Compound, Case, Functional, Remark, "E_bulk(parent crystal, same strain) − E_bulk(monoclinic P21/c, unstrained) [meV per cation]"
"freestanding HfO2 membrane with (101) faces and 8 cation layers, derived from the polar oIII polymorph (Pca2_1)", "c as the polar axis, biaxial strain of +3%, no adsorbates", HSE06 on r2SCAN+rVV10 geometries, not checked against measurements, 134.2
"t-Hf0.5Zr0.5O2 (110) slab in vacuum (P42/nmc, 6 cation layers)", "indexed on a 3.6 × 3.6 × 5.2 Å cell, Hf and Zr in alternate planes, at +3% biaxial strain, bare, held to its symmetry", HSE06 on r2SCAN+rVV10 geometries, not checked against measurements, 198.1